Computed values

Crystal; Symmetry; Case; Functional; Remark; Transition level above valence band (0/-2) [eV]; Pressure coefficient of the transition level's height above the valence band (0/-2) [meV/GPa]; Pressure coefficient of the transition level's depth below the conduction band (0/-2) [meV/GPa]
wurtzite BeO; P63mc; F on O's site next to Li on Be's site, in its lowest form at each charge; HSE06; "the pair may not be bound; not checked against measurements"; 8.57; 30; 20